Calculated properties

With SevenNet-0 (machine-learned potential), we obtain for Ba2LiO2F (space group R-3m) a Hill shear modulus of 11.84 GPa, a Young's modulus (Voigt–Reuss–Hill average) of 32.72 GPa, an elastic stiffness coefficient c11 of 67.07 GPa, an elastic stiffness coefficient c12 of 41.99 GPa, an elastic stiffness coefficient c13 of 32.26 GPa and an elastic stiffness coefficient c33 of 69.75 GPa.

Calculations on NiAl₂S₄ (space group C2/m, monoclinic) with PBEsol yield a Hill shear modulus of 43.83 GPa, a Young's modulus (Voigt–Reuss–Hill average) of 113.3 GPa, a highest spin moment of any atom of 1.028 μ_B, a ν_VRH of 0.292, a polycrystalline longitudinal sound velocity of 6.455 km/s and a v_t (polycrystal) of 3.496 km/s.

Calculations on CdSnZn₂Te₄ (space group Ama2, orthorhombic) with SevenNet-l3i5 (machine-learned potential) yield a Hill shear modulus of 6.72 GPa, a Young's modulus (Voigt–Reuss–Hill average) of 18.79 GPa, a highest Γ-point phonon frequency of the simulation cell of 177.9 cm-1, a ΔE relative to the I4̄ configuration of 4.918 meV per atom, a ν_VRH of 0.399 and a polycrystalline longitudinal sound velocity of 2.769 km/s.

With r²SCAN, we obtain for BaCa3S4 (space group Cmmm) a Hill shear modulus of 35.93 GPa, a Young's modulus (Voigt–Reuss–Hill average) of 88.76 GPa, a ν_VRH of 0.235, a polycrystalline longitudinal sound velocity of 5.771 km/s and a v_t (polycrystal) of 3.396 km/s.

With SevenNet-l3i5 (machine-learned potential), we obtain for ordered Mg₀.₂₅Cd₀.₇₅S₀.₅Se₀.₅ (space group R3̄m, rhombohedral) a Hill shear modulus of 27.56 GPa, a Young's modulus (Voigt–Reuss–Hill average) of 72.87 GPa, an elastic stiffness coefficient c11 of 106.0 GPa, an elastic stiffness coefficient c12 of 50.01 GPa, an elastic stiffness coefficient c13 of 48.31 GPa and an elastic stiffness coefficient c33 of 109.3 GPa.

With PET-OMat-S (machine-learned potential), we obtain for vacancy-ordered double perovskite Cs₂SnCl₆ a Hill shear modulus of 4.35 GPa, a Young's modulus (Voigt–Reuss–Hill average) of 11.09 GPa, an elastic stiffness coefficient c11 of 12.83 GPa, an elastic stiffness coefficient c12 of 5.88 GPa, an elastic stiffness coefficient c44 of 5.05 GPa and a ν_VRH of 0.275.

With r²SCAN, we obtain for Cd4STe3 (space group P3m1) a Hill shear modulus of 14.01 GPa, a Young's modulus (Voigt–Reuss–Hill average) of 37.94 GPa, an elastic stiffness coefficient c11 of 62.28 GPa, an elastic stiffness coefficient c12 of 35.33 GPa and an elastic stiffness coefficient c13 of 29.94 GPa.

With PET-OMat-S (machine-learned potential), we obtain for ZrTa₆Nb₂ (space group P3̄m1, trigonal) a Hill shear modulus of 28.32 GPa, a Young's modulus (Voigt–Reuss–Hill average) of 80.22 GPa, an elastic stiffness coefficient c11 of 195.3 GPa, an elastic stiffness coefficient c12 of 142.5 GPa, an elastic stiffness coefficient c13 of 141.6 GPa and an elastic stiffness coefficient c33 of 192.7 GPa.